Task: estimate the DFT (r2SCAN) result for La<sub>2</sub>CuN<sub>2</sub> [I4/mmm].
Answer: K<sub>0</sub> 111 GPa

Task: estimate the r²SCAN+rVV10 result for NaCl-type mercury(II) telluride.
Answer: K<sub>0</sub> 59 GPa
In the lab, HgTe (F-43m) shows a bulk modulus of 43.7 GPa (single crystal, 290 K, from measured single-crystal stiffnesses).

Q: What does DFT (r2SCAN) give for SrGe<sub>3</sub>S<sub>4</sub> [Pm]?
A: The K<sub>0</sub> is 40 GPa.

Task: estimate the DFT (r2SCAN) result for VNiPt [Imm2].
Answer: K<sub>0</sub> 254 GPa

Q: What does DFT (r2SCAN) give for PbZnF<sub>6</sub> [R-3]?
A: The K<sub>0</sub> is 26 GPa.

Task: estimate the r²SCAN+rVV10 result for Ba<sub>2</sub>MgIn<sub>2</sub>Bi<sub>4</sub> [C2/m].
Answer: K<sub>0</sub> 33 GPa

Q: What does DFT (r2SCAN) give for TiNb<sub>10</sub> [C2/m]?
A: The K<sub>0</sub> is 168 GPa.

Q: What does DFT (r2SCAN) give for BaMgIn [Pnma]?
A: The K<sub>0</sub> is 27 GPa.

Q: What does DFT (r2SCAN) give for GaAl<sub>2</sub>(PO<sub>4</sub>)<sub>3</sub> [C2]?
A: The K<sub>0</sub> is 37 GPa.

Task: estimate the DFT (r2SCAN) result for ZnGeO<sub>3</sub> (zinc metagermanate) [C2/c].
Answer: K<sub>0</sub> 103 GPa

Task: estimate the r²SCAN+rVV10 result for Mn(SCN)<sub>2</sub> (manganous thiocyanate) [C2/m].
Answer: K<sub>0</sub> 23 GPa

Q: What does r²SCAN+rVV10 give for K3CeY2Se6 [C2/m]?
A: The K<sub>0</sub> is 40 GPa.

Task: estimate the DFT (r2SCAN) result for MnPd<sub>5</sub>In<sub>2</sub> [Fmmm].
Answer: K<sub>0</sub> 145 GPa

Task: estimate the DFT (r2SCAN) result for SrPdPt<sub>2</sub>O<sub>6</sub> [Cmmm].
Answer: K<sub>0</sub> 194 GPa

Q: What does DFT (r2SCAN) give for Zr<sub>5</sub>Sn<sub>3</sub>Si [P6<sub>3</sub>/mcm]?
A: The K<sub>0</sub> is 117 GPa.

Task: estimate the DFT (r2SCAN) result for InRhF<sub>6</sub> [R-3].
Answer: K<sub>0</sub> 40 GPa